Computed values

hexagonal ordered W<sub>0.5</sub>Mo<sub>0.5</sub>Se<sub>2</sub> in No. 187, neutral W-on-Mo antisite defect (W<sub>Mo</sub>), +0.75% biaxial (0001) strain, 24-atom supercell, elemental reference states; PET-MAD-S 1.6+D3(BJ) (machine-learned potential); defect formation energy: 0.37 eV
sudburyite (PdSb), (10-10) facet, 10.6 Å thick; DFT (LDA); density of states within about 0.2 eV of the Fermi level: 0.621 states/eV per atom
rhombohedral C<sub>3</sub>HfNZr<sub>3</sub> in No. 160; DFT-PBEsol; density of states within about 0.4 eV of the Fermi level: 0.182 states/eV per atom
Li2MnCoAs2 in P-4m2, (001) surface, 18.7 Å film; MACE-MPA-0 (machine-learned potential); surface energy: 0.32 J/m²
rhombohedral C<sub>4</sub>NbTa<sub>2</sub>Ti in No. 160, (11-20) facet, 6.3 Å thick; DFT-PBE; mean distance to the nearest neighbour: 2.106 Å; distance between the film's outermost nuclei: 4.762 Å; shortest distance between two atoms: 2.040 Å
pyrite-type PdSe<sub>2</sub>, substitutional Cu on the Pd site (Cu<sub>Pd</sub>), 1-in-8 replacement; DFT-PBEsol; lattice constant a: 6.140 Å; mean distance from the doped site to its 6 nearest neighbours: 2.549 Å; change in volume per atom: -0.627 %
monoclinic ordered MoS<sub>1.5</sub>Se<sub>0.5</sub> in No. 6, isolated sheet, 1 monolayer; r²SCAN+D3(BJ) (remark: doubtful); hole mass (harmonic mean over directions): 3.100 m_e
monoclinic As<sub>5</sub>Ga<sub>4</sub>In<sub>2</sub>P in No. 6; DFT-PBE; volume: 25.1 Å³ per atom
tetragonal B<sub>2</sub>CoMn in No. 119, neutral Co-on-Mn antisite defect (Co<sub>Mn</sub>), supercell of 32 atoms; DFT-PBEsol; density of states within about 0.4 eV of the Fermi level: 0.603 states/eV per atom; spin polarisation near the Fermi level: 11.26 %; net spin moment of the cell: 12.2 μB; largest spin moment on one atom: 1.598 μB
W3GeSi5 in Cm, (010) surface, 6.8 Å film; DFT-PBEsol; mean distance to the nearest neighbour: 2.529 Å; distance between the film's outermost nuclei: 5.023 Å; shortest distance between two atoms: 2.487 Å
hcp Ag in No. 194, (11-20) facet, 5.7 Å thick; DFT-PBEsol; surface energy: 1.18 J/m² [experimental value: Ag (Fm-3m): mean surface energy 1.13 J/m²]
triclinic CGe<sub>5</sub>Si<sub>4</sub>Sn<sub>2</sub> in No. 1, substitutional Bi on the Sn site (Bi<sub>Sn</sub>) (site 1 of 2), 1-in-4 replacement; DFT-PBEsol; density of states within about 0.4 eV of the Fermi level: 0.164 states/eV per atom
IrO<sub>4</sub>Ti, (100) surface slab, t<sub>film</sub> ≈ 10 Å, surface ∥ parent {110}_tet; DFT-r2SCAN; calculated band gap: 0.00 eV
zinc-blende InN, (110) facet, 14.1 Å thick; DFT (LDA) (remark: doubtful: it includes the strain energy of another functional's geometry); surface energy: 1.61 J/m²
orthorhombic ordered AlP<sub>0.2</sub>As<sub>0.6</sub>Sb<sub>0.2</sub> in No. 44, (010) facet, 4.1 Å thick; DFT-PBE; surface energy: 0.55 J/m²
Cu in Fm-3m, (001) surface, 10.9 Å film; PET-OMat-S (machine-learned potential); surface energy: 1.60 J/m² [experimental value: Cu (Fm-3m): mean surface energy 1.72 J/m² (at melting point)]